Computed values

r2SCAN+rVV10 gives Fm-3m Au(110) on Fddd SrN6(011) (remark: this method failed a lab check: work of separation) a work per unit area to separate the interface into two free surfaces of 0.527 J m-2.